Computed values

crystal  symmetry  system  method  remark  result
Zr2WTiTe8  C2/m, #12  2D sheet, number of layers: 1  optB86b-vdW  doubtful: it includes the strain energy of another functional's geometry  E_f -0.44 eV per atom
CsMnVCl6  P312, #149  neutral Cs_i center, supercell size: 27 atoms, reference: pure elements  DFT (r2SCAN)  doubtful: the reference from which the result counts may be unsound  E_f -3.10 eV